Formula; System; Theory; Mixing enthalpy ΔH_mix with respect to SnSO4 and SnSeO4 in the same 2D structure [meV atom⁻¹]
Sn2SeSO8; freestanding sheet; GGA-PBEsol; 1.628